Simulation summary

| Crystal | Symmetry | System | Method | Calculated E_gap [eV] |
|---|---|---|---|---|
| trigonal Hf2Ni3CuGa2 | P3m1, no. 156 | - | DFT-r2SCAN | 0.00 |
| C20H14N2O8 | P-1 | at 2 GPa | HSE06+D3(BJ) | 2.48 |
| trigonal Zr2TiTaS8 | P-3m1, no. 164 | - | DFT-HSE06 | 0.00 |
| C6H4ClNO | P21 | -1% biaxial strain in the (100) plane | DD-r2SCANH | 3.27 |